Computed values

Q: What does r2SCAN+rVV10 give for the band of the rock of CH3 bonded to Ga (the 2nd highest in wavenumber of 3 such; 2 modes per cell) at the reacting site after the step Ga(CH3)3(g) → Ga(CH3)2* + CH3* (at two bonded surface atoms (bare Si and bare Si)) on Si(110) with adsorbed H covering the rest of the surface (1.3 nm² cell) (remark: not checked against measurements; the product may have lower forms)?
A: The infrared intensity (per cell, field normal to the surface) is 2.5 km/mol.

Task: estimate the r2SCAN+rVV10 result for the band of the antisymmetric B-O stretch of OH bonded to B (one mode per cell) at the reacting site before the step B-O-H* + Hf(NMe2)4 → B-O-Hf(NMe2)3* + HNMe2 (earlier: BCl3 binds at O-H and loses Cl as HCl, then H2O replaces the grafted group's Cl with OH, releasing HCl (twice)) on α-cristobalite SiO2(101) with 4.9 single silanols per nm² (1.6 nm² cell) (remark: not checked against measurements).
Answer: infrared intensity (per cell, field normal to the surface) 8.0 km/mol